Calculated properties

1. Sr4Al5Ga (space group Amm2): PET-OMAD-S (machine-learned potential) (remark: doubtful: the cell and its end members may not have kept one structure) enthalpy of mixing ΔH_mix from the Cmcm end members Sr2Ga3 and Sr2Al3 -1.192 meV atom⁻¹
2. Sr4AlGa5 intermetallic (space group Amm2, No. 38): HSE (remark: doubtful: the cell and its end members may not have kept one structure) enthalpy of mixing ΔH_mix from the Cmcm end members Sr2Ga3 and Sr2Al3 -5.428 meV atom⁻¹
3. Sr4Al3Ga3 intermetallic (space group Amm2, No. 38): HSE (remark: doubtful: the cell and its end members may not have kept one structure) enthalpy of mixing ΔH_mix from the Cmcm end members Sr2Ga3 and Sr2Al3 -3.069 meV atom⁻¹